First-principles data

crystal  space group  functional  shear modulus μ [GPa]  modulus of elasticity in tension [GPa]
GaCrTeO6  P42nm  r2SCAN+U  117  297
V4C3  #65  DFT (PBEsol)  173  426